First-principles data

r2SCAN meta-GGA run on cobalt phosphoselenide [Pbca, no. 61], (010) surface plane, top layer Se, then CoP finished: surface energy γ = 1.09 J/m²
r2SCAN meta-GGA run on Hf2(CN2)N2 [P-3m1], (01-11) surface, ending in N over N and Hf2C finished: surface energy γ = 1.06 J/m²
r2SCAN meta-GGA run on ordered Hf0.8Ti0.2N [I4/m, no. 87], (100) surface plane, top layer a half layer of TiN, then HfN finished: surface energy γ = 2.04 J/m²
r2SCAN+U run on Mg2NiTa2O8 [C2/c, no. 15], (100) surface plane, top layer a half layer of Ni, then O finished: surface energy γ = 1.17 J/m²
r2SCAN+U run on Ni3V2O8 [Cmce], (010) surface, ending in half a plane of O over NiVO2 finished: surface energy γ = 1.28 J/m²
r2SCAN+U run on Ba2CoWO6 [Fm-3m, no. 225], (110) surface plane, top layer 2 O, then Ba2CoWO2 finished: surface energy γ = 1.02 J/m²
r2SCAN meta-GGA run on tetragonal barium peroxide, (110) surface plane, top layer BaO2, then BaO2 finished: surface energy γ = 0.49 J/m²
r2SCAN meta-GGA run on FeCo [Fd-3m, no. 227], (100) surface plane, top layer FeCo, then FeCo finished: surface energy γ = 2.75 J/m²
r2SCAN meta-GGA run on SrHf4(AsO4)6 [R-3, no. 148], (10-14) surface plane, top layer O, then Hf2O2 finished: surface energy γ = 1.02 J/m²
r2SCAN meta-GGA run on praseodymium metaborate [C2/c, no. 15], (110) surface plane, top layer O, then O and B finished: surface energy γ = 1.02 J/m²
r2SCAN+U run on iron cobaltite [Imma, no. 74], (011) surface plane, top layer a half layer of Fe, then Co finished: surface energy γ = 1.80 J/m²
r2SCAN+U run on Fe2(OH)3Cl [C2/m], (110) surface, ending in half a plane of Fe over H finished: surface energy γ = 0.64 J/m²
r2SCAN meta-GGA run on ZnSn2O5 [Cmcm, no. 63], (100) surface plane, top layer ZnSn2O5, then ZnSn2O5 finished: surface energy γ = 0.96 J/m²
r2SCAN meta-GGA run on CuAlS2 [P-4m2], (112) surface, ending in CuAlS2 over CuAlS2 finished: surface energy γ = 0.63 J/m²
r2SCAN meta-GGA run on Ba3Sn2 [P43212, no. 96], (001) surface plane, top layer Ba, then Sn finished: surface energy γ = 0.59 J/m²
r2SCAN meta-GGA run on Hf2Pd2InBi [I-42d], (110) surface, ending in Hf2Pd2InBi over Hf2Pd2InBi finished: surface energy γ = 1.65 J/m²